DFT results

Within r²SCAN with HSE06's shift, amorphous B37Si34Ba29 oxynitride with 14% N (remark: a learned potential made the glass) is found to have a calculated Tauc band gap of 5.600 eV and an optical constant n at 633 nm of 1.656.
Within r²SCAN with HSE06's shift, amorphous Ge40Si8Se52 (remark: a learned potential made the glass; this method failed a lab check: Tauc gap, between like materials) is found to have a calculated Tauc band gap of 1.036 eV.